DFT results

Q: What does r2SCAN+rVV10 give for a vacuum-separated ZrO₂ (101) slab containing 6 cation planes and constructed from the tetragonal structure (space group P42/nmc) (indexed on a 3.6 × 3.6 × 5.2 Å cell, with 2 H2O taken up on each face, doped with 1 Ge for Zr per 45 Å² cell, dopants in the second cation layer) (remark: this method missed its lab check)?
A: The segregation energy of Ge from the film's middle, negative if favorable is -0.307 eV per Ge.